Calculated properties

[transition-state theory on optB88-vdW//r2SCAN+rVV10] clean Ru(0001) surface, tricarbonyl(trimethylenemethane)ruthenium adsorbed on a full inhibitor layer of 1,2-ethanedithiol (bound by ethanedithiol → C2H5S2* + ½ H2; 3.2 per nm²), less one molecule per cell,, 1.57 nm² cell (remark: not checked against measurements; the inhibitors move aside, over an unknown barrier; with estimated vibrations): Arrhenius activation energy of molecular desorption (250 °C) = 2.44 eV, log10 of the rate constant of molecular desorption in s⁻¹ (150 °C) = -11.0, log10 of the rate constant of molecular desorption in s⁻¹ (250 °C) = -5.4, log10 of the rate constant of molecular desorption in s⁻¹ (350 °C) = -1.6
[transition-state theory on rev-vdW-DF2//r2SCAN+rVV10] bare amorphous HfO2 substrate, MoO2Cl2 adsorbed on a full inhibitor layer of aniline (bound by aniline → C6H6N* + H*; 1.7 per nm²), 1.19 nm² cell (remark: not checked against measurements; one patch of a glass that a learned potential made; with estimated vibrations): Arrhenius activation energy of molecular desorption (400 °C) = 1.18 eV, log10 of the rate constant of molecular desorption in s⁻¹ (250 °C) = 5.7, log10 of the rate constant of molecular desorption in s⁻¹ (400 °C) = 8.2, log10 of the rate constant of molecular desorption in s⁻¹ (550 °C) = 9.8